Computed values

formula  space group  system  functional  remark  V/N [Å^3/atom]
Ru5Mo  P-62m  -  PET-OMAD-S (machine-learned potential)  -  13.6
HfNb2  Cmcm  -  HSE06  -  19.4
PtLa2Si2Ge  Pmm2  -  PBEsol  -  21.7
BiIn2SbS2  Cm  -  r2SCAN+rVV10  -  29.7
In5AlAs6  P-31m  -  PET-OMAD-S (machine-learned potential)  -  22.3
VAu3Se4  P-43m  -0.75% biaxial strain parallel to (110)  r2SCAN+rVV10  -  26.2
YLaK2O4  P2/m  -  SevenNet-0 (machine-learned potential)  -  17.7
TiGeSn2S4Se4  P1  -  LDA  -  21.7
Ba3O2Te  P-3m1  -  HSE06  -  27.1
RbKNaAs  P63mc  -  HSE06  -  34.6
PtO2F  C222_1  -  vdW-DF-C09  doubtful: it relaxed to a cell whose proportions differ from the given one's by over 8%  11.7
KLiAl2Si2  P4mm  -  MACE-MPA-0 (machine-learned potential)  -  23.2